ZrVS3Se in P3m1, No. 156, in the unit cell of ZrSnS3Se / DFT-HSE06 / net magnetic moment: 0.17 μB per atom
PtNi3O6 in R3, +3% biaxial strain in the (0001) plane / LDA+U / net magnetic moment: 0.00 μB per atom
NiCoS2 in P-4m2, No. 115, +1.5% uniaxial strain parallel to [100] / DFT-HSE06 / net magnetic moment: 0.25 μB per atom
FeCo4Ga3 in P4/mmm, No. 123 / rev-vdW-DF2 / net magnetic moment: 0.65 μB per atom